Q: What does DFT-r2SCAN give for La8Ir5Ag in I-4 (remark: the crystal is unstable)?
A: The exothermicity of the reaction with Mg(s) is 0.44 eV per Mg atom.

Task: estimate the DFT-r2SCAN result for GaLaMg in P-62m, #189.
Answer: exothermicity of the reaction with Mg(s) 0.02 eV per Mg atom and first-step mass gain due to Mg uptake 44.3 %